{"compound": "TiPBr", "space_group": "P3m1, no. 156", "system": "atomically thin sheet, 2 layers", "method": "r²SCAN+D3(BJ)", "cleavage energy [J/m²]": 0.42}
{"compound": "Sn3S4Se2", "space_group": "C2/m, no. 12", "system": "atomically thin sheet, 2 layers", "method": "SevenNet-0+D3(BJ) (machine-learned potential)", "cleavage energy [J/m²]": 0.30}
{"compound": "PbSnI6", "space_group": "R3, no. 146", "system": "atomically thin sheet, 2 layers", "method": "PET-OMAD-S+D3(BJ) (machine-learned potential)", "cleavage energy [J/m²]": 0.40}
{"compound": "scandium trichloride (ScCl3)", "space_group": "R-3, no. 148", "system": "atomically thin sheet, 3 layers", "method": "PET-MAD-S 1.6+D3(BJ) (machine-learned potential)", "cleavage energy [J/m²]": 0.20}
{"compound": "HfSn4S10", "space_group": "C2/m", "system": "sheet, 2 layers", "method": "PBE+D3(BJ)", "remark": "doubtful: the k-mesh, or the interpolation on it, may be too coarse", "cleavage energy [J/m²]": 0.58}
{"compound": "W4SeS7", "space_group": "R3m", "system": "sheet, 1 layer", "method": "PET-MAD-S 1.6+D3(BJ) (machine-learned potential)", "cleavage energy [J/m²]": 0.49}
{"compound": "3R-moly disulfide", "space_group": "R3m, no. 160", "system": "atomically thin sheet, 4 layers", "method": "MACE-MPA-0+D3(BJ) (machine-learned potential)", "cleavage energy [J/m²]": 0.63}
{"compound": "HfZrSe2Te2", "space_group": "Pm, no. 6", "system": "atomically thin sheet, 1 layer", "method": "PBE+D3(BJ)", "cleavage energy [J/m²]": 0.47}
{"compound": "Sc2Ge2S5", "space_group": "P-3m1, no. 164", "system": "atomically thin sheet, 1 layer", "method": "rev-vdW-DF2", "cleavage energy [J/m²]": 0.29}
{"compound": "cadmium dichloride (CdCl2)", "space_group": "R-3m, no. 166", "system": "atomically thin sheet, 2 layers", "method": "PBE+D3(BJ)", "cleavage energy [J/m²]": 0.20}
{"compound": "In2SeS", "space_group": "P-3m1, no. 164", "system": "atomically thin sheet, 2 layers", "method": "PBE+D3(BJ)", "cleavage energy [J/m²]": 0.29}
{"compound": "Mo3S4SeTe", "space_group": "Cm, no. 8", "system": "atomically thin sheet, 1 layer", "method": "PET-OMat-S+D3(BJ) (machine-learned potential)", "cleavage energy [J/m²]": 0.52}
{"compound": "Fe2SSe", "space_group": "P4mm, no. 99", "system": "atomically thin sheet, 4 layers", "method": "rev-vdW-DF2", "remark": "doubtful", "cleavage energy [J/m²]": 0.41}
{"compound": "ScGe2SbS5", "space_group": "P3m1, no. 156", "system": "atomically thin sheet, 2 layers", "method": "r²SCAN+rVV10", "cleavage energy [J/m²]": 0.44}
{"compound": "manganese disulphide (MnS2)", "space_group": "P-1, no. 2", "system": "atomically thin sheet, 1 layer", "method": "r²SCAN+D3(BJ)", "cleavage energy [J/m²]": 0.40}
{"compound": "Ga3Te2Se", "space_group": "Cm, no. 8", "system": "atomically thin sheet, 2 layers", "method": "PET-OMat-S+D3(BJ) (machine-learned potential)", "cleavage energy [J/m²]": 0.29}